Computed values

Q: What does GGA-PBEsol give for TaMoN(001) surface [P4/nmm, tetragonal]?
A: The work function Φ is 2.74 eV.

Q: What does HSE give for Pr3OsO7 [Cmcm, orthorhombic]?
A: The volume is 14.3 A^3/atom.

Q: What does r²SCAN+rVV10 give for Ga2SeO6 [P42/mnm, tetragonal]?
A: The bulk modulus B is 223 GPa.

Task: estimate the r²SCAN result for interstitial N in Sc2NiAl8 [P4/mmm].
Answer: binding energy for single-N insertion 0.75 eV, volume occupied by a single inserted N atom 4.2 Å^3 and change in total cell magnetisation on addition of one nitrogen atom 0.00 Bohr magnetons

Task: estimate the r²SCAN+rVV10 result for Sc2Ti2O7(021) surface [C2/m, monoclinic].
Answer: ionization potential (semilocal DFT) 7.56 eV and electron affinity χ from a semilocal functional 3.35 eV

Task: estimate the r²SCAN result for Ba3SrTa2O9 [P-3m1, trigonal].
Answer: elastic shear modulus 60 GPa and Young's modulus 152 GPa

Q: What does HSE give for Sr5Sn2P6 [Pbam, orthorhombic]?
A: The calculated band gap is 1.02 eV.

Task: estimate the r²SCAN result for CeMg2Rh [Cmcm, orthorhombic] (remark: the magnetic order is undecided).
Answer: maximum local magnetic moment 0.86 Bohr magnetons, net magnetization 0.01 T, magnitude of the spin polarisation P at the Fermi energy 0.00 % and energetic preference for ferromagnetism over the lowest-lying alternative ordering -2 meV per magnetic atom

Q: What does the study of adsorption in HSE06+D4 (starting from r²SCAN's structures) give for Rh3B(001) surface [Pnma, orthorhombic]?
A: The energy of adsorption of hydrogen from D4-corrected HSE06 is -0.878 eV.

Q: What does r²SCAN give for AgSn7Ge16O48 [C2, monoclinic] (remark: the magnetic order is undecided)?
A: The magnetic moment is 0.01 μ_B/atom.

Task: estimate the r²SCAN result for the (011) surface of ZrAu4 [Pnma].
Answer: surface energy 1.21 J/m^2

Task: estimate the r²SCAN result for Y3Zr4N8 [C2/m].
Answer: D_calc 5.98 g/cc, signed distance to the hull of all other phases (positive above) 133 meV/atom, cohesive energy 6.69 eV atom⁻¹ and DOS at EF 0.11 per eV per atom

Task: estimate the r²SCAN result for NaYP2O7 [P21].
Answer: volume 13.9 A^3/atom

Q: What does HSE give for Cu2MgSiTeSe3 [Pmn21, orthorhombic]?
A: The calculated band gap is 1.84 eV.

Task: estimate the r²SCAN result for Sr3AlO [Pm-3m, cubic].
Answer: elastic shear modulus 30 GPa and Young's modulus 74 GPa

Q: What does r²SCAN give for Pd4ZnAl3(11-20) surface [R-3m, rhombohedral] (remark: on (11−20), S next to Al and Pd, H to Pd and Zn)?
A: The adsorption energy ΔE_ads of H2S dissociated into neighboring fragments, calculated with r2SCAN is -0.83 eV.

Task: estimate the r²SCAN+rVV10 result for the (101) surface of LiTaTeO6 [P-421m] (remark: may be polar).
Answer: surface energy 1.14 J/m^2

Task: estimate the the study of a defect (r²SCAN, against HSE06's band edges) result for an interstitial gallium atom (Ga_i) in HfZr3O8 [I-42m, tetragonal].
Answer: formation energy of the defect with the Fermi level at mid-gap, under growth conditions that favour it 1.69 eV and formation energy of the interstitial with the Fermi level at midgap, referenced to the pure element 1.69 eV

Task: estimate the r²SCAN+U result for BaCo2(AsO4)2 (barium cobalt arsenate) [R-3, rhombohedral].
Answer: E_form -1.86 eV atom⁻¹

Q: What does HSE give for Ag2Ga2SeS3 [C2]?
A: The calculated band gap is 2.03 eV.

Q: What does r²SCAN give for La2SbO2(102) surface [I4/mmm, tetragonal]?
A: The work function Φ is 3.14 eV.

Task: estimate the r²SCAN result for KLiSe [P4/nmm, tetragonal].
Answer: optical dielectric constant calculated with r2SCAN 3.72

Q: What does r²SCAN+rVV10, against HSE06's band edges give for interstitial Cl in MgCd4Se5 [I-4]?
A: The depth of the donor charge transition level from the CBM is 0.83 eV, the acceptor ionization energy ΔEA from the valence band edge is 1.10 eV and the energy separation between the deepest defect level and the nearest band edge is 0.83 eV.

Q: What does PBE0 give for Ca6TiO8 [Fm-3m, cubic]?
A: The magnetic moment is 0.00 μ_B/atom.

Task: estimate the r²SCAN result for Rh2Pt [Pnma, orthorhombic].
Answer: D_calc 15.59 g/cc, signed distance to the hull of all other phases (positive above) 3 meV/atom, cohesive energy 5.54 eV atom⁻¹ and DOS at EF 1.51 per eV per atom

Q: What does r²SCAN give for Li2Pt [P6/mmm]?
A: The E_form is -0.56 eV atom⁻¹.

Q: What does r²SCAN give for SrRhTeO6 [P312, trigonal] (remark: the magnetic order is undecided)?
A: The maximum local magnetic moment is 0.51 Bohr magnetons, the net magnetization is 0.09 T and the energetic preference for ferromagnetism over the lowest-lying alternative ordering is 0.0 meV per magnetic atom.

Task: estimate the r²SCAN result for ScNi3Ga2(0001) surface [P63/mmc, hexagonal] (remark: on (0001), N next to Ga and Ni, H to Ni).
Answer: adsorption energy ΔE_ads of NH3 dissociated into neighboring fragments, calculated with r2SCAN -0.70 eV

Task: estimate the r²SCAN result for tetradymite Bi2Te2S.
Answer: vertical energy spacing from the valence band edge to the next band below 0.87 eV

Task: estimate the GGA-PBEsol result for TiW2Re(112) surface [Immm, orthorhombic].
Answer: work function Φ 4.78 eV

Q: What does r²SCAN+rVV10 give for CuHg2BS4 [I-4]?
A: The bulk modulus B is 85 GPa.

Q: What does r²SCAN+rVV10 give for the (113) surface of InAlSb2 [P-4m2]?
A: The surface energy is 0.73 J/m^2.